Computed values

Calculations on a Sb substitutional on Si in zinc-blende GeSi (space group F-43m, No. 216) (ordered model, charge +1) with GGA-PBEsol yield a shortest Sb–Ge distance around Sb (×4) of 2.62 angstrom and a Sb–Ge bond-stretching force constant (4 nearest Ge neighbours) of 6.6 eV/Å².